Calculated properties

Compound & Theory & Rh-C bond length to the leaving ligand in the reactant [Å] & Wiberg-Mayer bond order to the leaving group (total) & Relaxed force constant of the bond that breaks [N/m] & q$_{Bader}$(leaving ligand) in the reactant [e] & D$_e$ (frozen fragment geometries) [kJ/mol] \\
\hline
the gas-phase reaction RhCp(C2H4)(CO) → RhCp(C2H4) + CO & PBE0-D3(BJ) & 1.825 & 1.09 & 344 & -0.16 & 258 \\